Calculated properties

Calculations on NbWAl6 (P4/mmm) with r²SCAN yield an average interband contribution to Im(ε) in the 800–2500 nm range of 14.
With r²SCAN, we obtain for K3CePa2O9 (P-3m1) a Pa–O nearest-neighbor distance of 2.13 Å, a Ce–O nearest-neighbor distance of 2.23 Å and a K–O nearest-neighbor distance of 3.07 Å.
With r²SCAN, we obtain for Zr4RhIr2 (R-3m) an EFG Vzz (Rh) of -0.34 ×10²¹ V/m² and a ηQ(Rh) of 0.00.
Calculations on K2LiAlH6 (R-3m) with r²SCAN yield a per-atom electron population of the occupied K(3p) states of 6.0, a potassium 3p band centre (filled states only, valence band top at zero) of -13.11 eV, a per-atom electron population of the occupied Al(3p) states of 2.2, an aluminum 3p band centre (filled states only, valence band top at zero) of -2.90 eV, a per-atom electron population of the occupied H(1s) states of 1.4 and a hydrogen 1s band centre (filled states only, valence band top at zero) of -2.19 eV.
With r²SCAN, we obtain for GdYV2O8 (I-4m2) a per-atom electron population of the occupied Gd(5d) states of 1.1, a gadolinium 5d band centre (filled states only, valence band top at zero) of -2.54 eV, a per-atom electron population of the occupied Gd(4f) states of 7.1, a gadolinium 4f band centre (filled states only, valence band top at zero) of -1.82 eV, a per-atom electron population of the occupied Y(4d) states of 1.1 and an yttrium 4d band centre (filled states only, valence band top at zero) of -2.54 eV.
Calculations on Ba2Ag3In4Ga (P-4m2) with r²SCAN yield a plasma frequency ωp of 4.45 eV, an rms Fermi velocity ⟨v_F²⟩^(1/2) of 6.40 ×10⁵ m/s, a product of electrical resistivity ρ and carrier mean free path λ of 16.5 ×10⁻¹⁶ Ω m², a smallest principal plasma frequency of 3.12 eV, a maximum plasma frequency of 4.98 eV and a ρ × λ (best axis) of 13.0 ×10⁻¹⁶ Ω m².
Calculations on Ir2Ga9 (Pc) with r²SCAN (remark: metallic, and in good metals electrons carry most of the heat) yield a K/G of 1.82, a longitudinal wave velocity of 4.52 km/s, a transverse wave speed cT of 2.54 km/s, an average sound velocity of 2.83 km/s, a Debye temperature (ΘD) of 332 K and a minimum lattice thermal conductivity of 0.83 W m⁻¹ K⁻¹. As measured, Ir2Ga9 (Pc) has a Debye temperature of 325 K (Rh2Ga9 type).
With r²SCAN, we obtain for Ra2SrV2O8 (R3m) a V–O nearest-neighbor distance of 1.69 Å, a Sr–O nearest-neighbor distance of 2.58 Å and a Ra–O nearest-neighbor distance of 2.68 Å.
With r²SCAN, we obtain for LaYPdCu (Amm2) a reflectance (λ = 450 nm) of 40 %, a reflectance (λ = 550 nm) of 50 %, a reflectance (λ = 633 nm) of 51 % and a reflectance (λ = 650 nm) of 51 %.
Calculations on RbCeP2S6 (P2_1/c) with r2SCAN+rVV10 yield a total magnetic moment per atom of 0.10 μB/atom.
With r2SCAN+rVV10, we obtain for Ba2MgAu3Sb4 (P-4m2) a Ba 5d projected DOS at the Fermi level (states/eV per Ba atom) of 0.080, an Au 5d projected DOS at the Fermi level (states/eV per Au atom) of 0.050, a Sb 5s projected DOS at the Fermi level (states/eV per Sb atom) of 0.025 and a Sb 5p projected DOS at the Fermi level (states/eV per Sb atom) of 0.19.
With r²SCAN, we obtain for KAl(BH4)4 (Fddd) an electron effective mass m* of 1.40 m_e.
With r2SCAN+rVV10, we obtain for ordered Cs0.5K1.5NaAs (P3m1) a ΔE_hull of 12 meV per atom, an atomization energy per atom of 1.99 eV/atom and a density ρ of 2.74 g/cm^3.
Calculations on ordered Ba0.5Sr0.5Al2 (Imm2) with r²SCAN yield a shear modulus of 35.0 GPa, a tensile modulus of 82.2 GPa, a Poisson ratio (ν) of 0.18, a density ρ of 3.51 g/cm^3, a B of 41.7 GPa and a universal anisotropy index A^U of 0.38.
Calculations on Y8FeIn3 (P63mc) with r²SCAN yield an average Y Bader charge of 1.27 e, an average Fe Bader charge of -2.90 e and an average In Bader charge of -2.42 e.
Calculations on Au8Zn (I4/mmm) with r²SCAN yield a DOS at EF with SOC of 0.33 per eV per atom.